Within rev-vdW-DF2, a two-dimensional (2D) nanosheet of Sb$_2$SnTe$_4$ (space group R$\bar{3}$m) (2L) is found to have an average nearest-neighbor distance of 3.078 Å, a distance between the outermost atomic planes of 24.98 Å and an average interlayer spacing of 13.86 Å.